Calculated properties

r²SCAN predicts that a Ga atom (with a share of the trapped electrons; neighbours O at 1.86, 1.88 and 1.90 Å; nearest metal Ga at 2.43 Å; 1.55 Å from the defect) at an O vacancy holding one H (charge -1; as H on metal; the missing O was bonded to 3 Ga; nearest metals Ga at 1.5 Å, Ga at 1.5 Å, Ga at 1.8 Å, Ga at 3.3 Å and Ga at 3.5 Å) in amorphous Ga-Zn oxide (Ga:Zn = 5:1) (remark: not checked against measurements; a learned potential made the glass; metals trap two of the electrons; without the cell's charged background, about 0.2 eV higher per unit of positive charge; with the core hole its sign may differ) has an initial-state ΔBE(Ga 1s) vs. the Ga mean in the defect-free film of 0.16 eV and an initial-state chemical shift of the Ga 1s XPS binding energy from the same atom's defect-free value of 0.03 eV.

r²SCAN predicts that a Ga atom (bonded to 4 O; 3.37 Å from the defect) at an O vacancy holding two H (charge +2; as one H on metal and a hydroxyl; the missing O was bonded to 3 Ga; nearest metals Ga at 1.7 Å, Ga at 2.1 Å, Ga at 2.9 Å, Ga at 3.3 Å and Ga at 3.4 Å) in amorphous Ga2O3 (a-Ga2O3) (remark: not checked against measurements; a learned potential made the glass; without the cell's charged background, about 0.2 eV higher per unit of positive charge; with the core hole its sign may differ) has an initial-state ΔBE(Ga 1s) vs. the Ga mean in the defect-free film of 0.63 eV and an initial-state chemical shift of the Ga 1s XPS binding energy from the same atom's defect-free value of 0.15 eV.